Na2AlH5 in P4/mmm, +3.6% biaxial strain in the (110) plane, other dimensions held by r2SCAN+rVV10 => directionally averaged hole effective mass (harmonic mean) 0.967 m_e, median of the optical transition energies 7.380 eV, elastic strain energy 7.068 meV per atom, average in-plane stress (σxx + σyy)/2 (tensile > 0) 2.477 GPa
Y₂ZnSiN₄ in I-42m, with the lattice vectors of ZnY₂GeN₄ by SevenNet-0 (machine-learned potential) => elastic constant C44 47.06 GPa, Voigt-Reuss-Hill Poisson ratio ν_VRH 0.357, isotropic aggregate VP 5.979 km s⁻¹, speed of sound (shear waves, polycrystal) 2.822 km s⁻¹, Debye temperature derived from elastic moduli 381.1 K